compound, space group, case, functional, remark, bandgap at the r2SCAN peak stress [eV]
Si, "Fd-3m, No. 227", "under uniaxial compression along [100], all other stress components relaxed", HSE06 on r2SCAN geometries, on a coarse k-mesh that may miss the band edges, 0.00